r2SCAN+rVV10 gives a surface W atom (bonded to 10 W, and to O and C of the adsorbate; 0.1 Å above the adsorbate-free surface's top heavy atom; one of 2 alike) beside intact adsorbed tricarbonyl(1,3-cyclohexadiene)ruthenium on clean W(110) (surface concentration Γ = 0.88 nm⁻²) (remark: partly dissociated, with a bond stretched by over 18%) a shortest W–W bond of 2.72 Å, a longest W–W bond length of 3.21 Å, a W–O bond length to the adsorbate of 2.05 Å and a W–C bond length to the adsorbate of 2.33 Å.